Calculated properties

* tetragonal MoFe2Pt3 (space group P4/mmm), ε_biax = -2.4% in the (001) plane: BLYP density of states within about 0.2 eV of the Fermi level 0.705 states/eV per atom, spin polarisation near the Fermi level -5.65 %, largest spin moment on one atom 2.799 μB
* tetragonal NbO2 (space group I41/amd), (001) in-plane biaxial strain of +3%, no out-of-plane cell relaxation: AM05 density of states within about 0.2 eV of the Fermi level 0.337 states/eV per atom